First-principles data

With DFT-LDA, we obtain for the (100) surface plane of tetragonal As<sub>4</sub>In<sub>5</sub>Sb [I-4m2] (8.8 Å thick) a calculated band gap of 0.7 eV. Experiment gives bulk OZn (P63mc) a band gap of 3.34 eV. Calculations on the (10-10) surface plane of OZn (11.2 Å thick) with DFT-LDA yield a calculated band gap of 0.9 eV. When bulk P2Pd (C2/c) is measured, the band gap is 0.65 eV. With DFT (PBEsol), we obtain for the (100) surface plane of monoclinic P<sub>2</sub>Pd [C2/c] (11.8 Å thick) a calculated band gap of 0.0 eV. Calculations on InGaMgO4 [R3m] with DFT-LDA yield a calculated band gap of 1.8 eV. When bulk MgGeP2 (sphalerite, F-43m) is measured, the band gap is 2.0 eV. Calculations on the (010) surface of MgGeP2 [Pna21] (16.3 Å film) with r²SCAN+rVV10 yield a calculated band gap of 1.6 eV. When bulk MgN2Si (Pna21) is measured, the band gap is 5.6 eV (X-ray emission and absorption). With r2SCAN meta-GGA, we obtain for the (11-20) surface plane of trigonal MgN<sub>2</sub>Si [P3m1] (10.8 Å thick) a calculated band gap of 2.1 eV. Calculations on CsKSnCl6 [F-43m] with GW (G0W0@PBEsol) yield a calculated band gap of 5.0 eV. With HSE06@PBE, we obtain for a 2D sheet of monoclinic In<sub>2</sub>SSe [Cm] (2 ML) a calculated band gap of 2.4 eV.